Computed values

When the band of the O-H stretch of hydrogen-bonded OH2 bonded to Al (the 6th highest in wavenumber of 6 such; one mode per cell) on AlN(0001) with 0.75 ML OH and 0.25 ML H2O on the top-layer Al atoms (cell area 1.0 nm²) is calculated with r2SCAN+rVV10 (remark: the slab has an unscreened polarization field; noisy force constants), the bond-projected interatomic force constant in Cartesian coordinates is 24.2 eV/Å².